First-principles data

cubic gallium(III) arsenide, O_As-B_Ga, charge 0, spin 1/2, about C3v symmetry, nucleus: As with 1 B at 2.06 Å and 3 Ga at 2.47 to 2.49 Å, 2.06 Å from the atom with the most spin, mean of 3 alike / HSE06 (remark: this charge is never the stable one; the isotropic part lacks core polarization; in a test radical the isotropic part was over 25% off the all-electron value) / Fermi contact hyperfine constant of ⁷⁵As: -37.8 MHz / ⁷⁵As dipolar hyperfine coupling A_dip (A∥ = A_iso + 2A_dip): 4.14 MHz